Calculated properties

[PET-MAD-S 1.6 (machine-learned potential)] Sn2Cu3Li in P-3m1 (remark: without LO-TO splitting): top zone-centre optical mode = 316 cm-1
[PBE+D3(BJ)] MoSTe in R3m, (0001) biaxial strain, ε = -1.5% (remark: without LO-TO splitting): top zone-centre optical mode = 418 cm-1